compound  symmetry  system  theory  remark  result
RhTa$_{2}$Zr$_{2}$(101)  I4/mmm, No. 139  13.0 Å thick layer  PBEsol  -  density of states within about 0.2 eV of the Fermi level 0.948 states/eV per atom
PdRhScMg  -  (110)-oriented film, around 11 angstroms thick, outermost magnesium swapped out for silver  v2-sregTM  -  work function 4.2 eV
Sn$_{2}$Au$_{2}$Pd  C2/c, No. 15  -  HSE06  -  computed band gap 0.0 eV
Ag4CdGe2S7  Cc  Pd substituting for Ag (site 4 of 4), 1 in 8  r2SCAN  -  lattice constant a 17.38 Å; lattice constant b 6.797 Å; lattice constant c 10.63 Å; mean distance from the doped site to its 4 nearest neighbours 2.533 Å; change in volume per atom -1.220 %
Sc$_{3}$AsTe$_{2}$  C2/c, No. 15  -  r2SCAN  -  formation energy -1.4 eV per atom
K2VBr6  Fm-3m  (111) surface, 17.6 Å film  r2SCAN+D3(BJ)-ATM  -  net magnetic moment 0.1 μB per atom
GaHf$_{5}$(010)  Cmmm, No. 65  6.5 Å thick layer  HSE06  doubtful: it includes the strain energy of another functional's geometry  surface energy 2.1 J/m²
ordered KLiSe$_{0.5}$Te$_{0.5}$  P4mm, No. 99  neutral v$_{\mathrm{Se}}$ center, supercell size: 48 atoms  HSE06  -  mean outward shift of the defect site's first shell of neighbours 0.119 Å; largest shift of a host atom 0.124 Å
NiFr$_{2}$H$_{2}$F$_{2}$  Fmmm, No. 69  -  HLE17  -  mean electron effective mass 1.44 electron masses
ZnNi$_{3}$La$_{2}$Si$_{4}$  P-4m2, No. 115  -  r2SCAN  -  density of states within about 0.4 eV of the Fermi level 0.407 states/eV per atom
Sb$_{12}$P$_{2}$Se$_{14}$Te$_{7}$  R3, No. 146  far configuration  LDA  doubtful: it includes the strain energy of another functional's geometry  interaction energy of the pair (negative for attraction) -0.022 eV
GaZnMgAuCa  C2, No. 5  -  r2SCAN+SOC  -  volume 20 Å³ per atom